Computed values

ReSeTe in F-43m, (110) surface, 9.0 Å film
functional: DFT (PBEsol)
work function Φ: 4.90 eV

Pd₆Pt₂Nb(001) slab in #12, 11.8 Å film
functional: r2SCAN+D3(BJ)
surface energy: 2.14 J/m^2

Ga₃NiRh₂(110) slab in #123, 8.5 Å film
functional: SG4
DOS within ~0.2 eV of EF: 0.422 states/eV per atom

kesterite CZSiS
functional: DFT (PBEsol)
directionally averaged hole effective mass (harmonic mean): 0.904 m0

Ag₄Au₄Pd in #139
functional: EAM (force field)
lowest optical phonon frequency at Γ (imaginary shown as negative): 66.60 cm-1

CoNb₃C₄ in #221
functional: PET-OMat-S (machine-learned potential)
formation energy: -0.13 eV per atom

Ba3Sr, (001) film, about 14 Å thick ({110} on the underlying cubic axes)
functional: PBEsol+D3
work function Φ: 2.51 eV

PtRh₂Mn₃ in #164
functional: r2SCAN meta-GGA
formation energy: -0.55 eV per atom

B3 beryllium selenide, P-on-Be substitution, 1 in 27
functional: r2SCAN meta-GGA
lattice constant a: 5.195 Å
mean distance between the dopant and its 4 nearest neighbours: 2.524 Å
relative variation of the volume per atom: 1.952 %

Bi₄SeS₂ in #166, neutral S on the Se site, 28-atom cell, from the pure elements
functional: rev-vdW-DF2
E_form: -0.15 eV

GdKTe₄ in #125
functional: DFT (PBEsol)
maximum local spin moment: 6.960 Bohr magnetons

AlZnCu₄ in #12, Cd-on-Zn substitution, 1 in 6
functional: DFT (PBEsol)
remark: doubtful
DOS within ~0.4 eV of EF: 0.266 states/eV per atom